Computed values

[r2SCAN] LuRu2Si2 in I4/mmm: modulus of rigidity (G) = 84 GPa, Young's modulus = 217 GPa
[r2SCAN] ordered Hf0.5Ti0.5W2 in F-43m: modulus of rigidity (G) = 99 GPa, Young's modulus = 259 GPa